DFT results

Within r²SCAN, the (103) face of Ce$_{3}$GeO$_{8}$ (I-42m, no. 121) is found to have a specific surface energy of 1.11 J/m².

Within r2SCAN+rVV10, Y$_{4}$PtS$_{2}$ (R-3m, no. 166) is found to have a volume per atom of 24.1 Å³/atom.

The (001) face of Zn$_{3}$O(SO$_{4}$)$_{2}$ (Cmcm, no. 63) was studied in band alignment (HSE06, as a correction to r2SCAN) (remark: from the mean of two faces 0.8 eV apart; about 1.7 eV less on a face of like energy), where its ΔE$_{c}$ vs cubic SiC (HSE06) equals 1.81 eV.

Ba9Ca17ZnO27 (P3m1) was studied in r2SCAN0, where its net spin moment equals 0.00 μB/atom.

The (110) face of LiNiNbO$_{4}$ (P4$_{3}$22, no. 95) was studied in the study of adsorption in HSE06+D4 (starting from r2SCAN's structures), where its CO adsorption energy (HSE06+D4) equals -0.52 eV, its H$_{2}$O adsorption energy (HSE06+D4) equals -0.80 eV and its E$_{ads}$(CO) − E$_{ads}$(H$_{2}$O) (HSE06+D4) equals 0.28 eV.

HoBiTe$_{3}$ (R3m, no. 160) was studied in r2SCAN+rVV10, where its B$_{0}$ equals 30 GPa.

Within r²SCAN, Ba$_{2}$Mg(BO$_{3}$)$_{2}$ (R-3m, no. 166) is found to have a hole polaron level above the VBM of 1.56 eV and a self-trapping energy of the hole polaron of 0.428 eV.

Within r²SCAN, HfTa$_{2}$N (P4/nmm, no. 129) is found to have a theoretical density of 15.27 g/cm^3, an E$_{hull}$ (compound itself excluded from the hull) of 57 meV atom⁻¹, a cohesive energy (E$_{coh}$) of 7.67 eV/atom and a N(E$_{F}$) of 0.57 per eV per atom.